| compound | system | theory | remark | result |
|---|---|---|---|---|
| gas-phase reaction Mg(acac)2(OMe2) → Mg(acac)2 + Me2O | acac: acetylacetonato | a collision-limit estimate on PBE0-D3(BJ) | not checked against measurements; at the collision or kT/h limit | log10 of an upper bound on the high-pressure rate constant in s⁻¹ at 200 °C 13.0 |
| methylated a-SiO2 (SiOCH model) with 2.8 Si-CH3 and 1.4 OH per nm² | reaction [C4H12NSi]* + Ru(dmbd)(CO)3 → [C4H12NSi]Ru(dmbd)(CO)2* + CO (Ru(dmbd)(CO)3 = tricarbonyl(2,3-dimethylbutadiene)ruthenium) at a full inhibitor layer of bis(dimethylamino)dimethylsilane (bound by SiMe2(NMe2)2 + H* → SiC4H12N* + C2H7N; 0.7 per nm²), at a gas pressure of 10 Pa, in a 1.45 nm² simulation cell | transition-state theory on rev-vdW-DF2//r²SCAN+rVV10 | not checked against measurements; an unconfirmed saddle; one patch of a glass that a learned potential made; the slab may have a lower form; with estimated vibrations | log10 of the net rate per site in s⁻¹ at 150 °C, ignoring competing reactions -17.4; log10 of the net rate per site in s⁻¹ at 250 °C, ignoring competing reactions -14.6; log10 of the net rate per site in s⁻¹ at 350 °C, ignoring competing reactions -12.6 |